First-principles data

According to r²SCAN on HSE06 geometries, rhodium at an interstitial site (Rh_i) in alpha-alumina (charge +2, spin 1/2, about Ci symmetry, nucleus: Al with 6 O at 1.80 to 2.09 Å and 1 Rh at 2.27 Å, 2.27 Å from the atom with the most spin, mean of 2 alike) has an aluminum-27 nuclear quadrupole coupling eQV_zz/h of -3.36 MHz and a Voronoi spin population of the atom of -0.004 electrons.

According to r²SCAN on HSE06 geometries, a scandium–hafnium defect pair (Sc_Al–Hf_Al) in wurtzite aluminum nitride (charge 0, spin 1/2, about C1 symmetry, nucleus: Al with 4 N at 1.84 to 1.91 Å, 3.14 Å from the atom with the most spin) has an aluminum-27 nuclear quadrupole coupling eQV_zz/h of 3.10 MHz and a Voronoi spin population of the atom of 0.005 electrons.